Simulation summary

[r2SCAN+rVV10] AlMe3 adsorbed on amorphous InGaZnO4 with 6.9 OH per nm², molecular adsorption, coverage 0.86 nm⁻² (remark: one small patch, and a learned potential made the glass; the surface is metastable, as it has a lower form; at best metastable, as a reacted form is lower in r2SCAN+rVV10): deformation energy of the surface = 0.26 eV, deformation energy of the adsorbate = 0.38 eV, interaction energy of the deformed adsorbate and surface = -2.49 eV, nonlocal dispersion term of the adsorption energy = -0.29 eV